1. TiN-gated HfO2/SiO2 (2.9 nm/0.4 nm) dielectric stack with 1 Al plus 1 Y on cap-plane sites and 1 Pt on contact-plane sites: Tsu-Esaki tunnelling with the PBEsol/HSE06 barrier and PBEsol band mass log₁₀ of the leakage current density through the gate stack -6.13 A/cm²
2. HfN/HfO2/SiO2 (t_HfO2 = 1.8 nm, t_SiO2 = 0.7 nm, O plane with 1 N): Tsu-Esaki tunnelling with the PBEsol/HSE06 barrier and PBEsol band mass log₁₀ of the leakage current density through the gate stack -1.12 A/cm²
3. ZrN on 1.8 nm HfO2 and 0.7 nm SiO2, cap plane with 1 Zr, oxygen plane with 3 vacant, contact plane with 4 vacant, second plane with 2 C: Tsu-Esaki tunnelling with the PBEsol/HSE06 barrier and PBEsol band mass log₁₀ of the leakage current density through the gate stack -4.23 A/cm²
4. TiC on 1.8 nm HfO2 and 0.7 nm SiO2, oxygen plane with 3 N, contact plane with 4 Al, second plane with 2 B: Tsu-Esaki tunnelling with the PBEsol/HSE06 barrier and PBEsol band mass log₁₀ of the leakage current density through the gate stack -3.49 A/cm²
5. 2.5 nm HfO2 film on 0.5 nm SiO2 with a top electrode of TaC, 3 N in the oxygen atomic layer and 1 Mo in the contact layer: Tsu-Esaki tunnelling with the PBEsol/HSE06 barrier and PBEsol band mass log₁₀ of the leakage current density through the gate stack -4.64 A/cm²
6. WC on 2.3 nm HfO2 and 0.7 nm SiO2, oxygen plane with 3 N: Tsu-Esaki tunnelling with the PBEsol/HSE06 barrier and PBEsol band mass log₁₀ of the leakage current density through the gate stack -5.30 A/cm²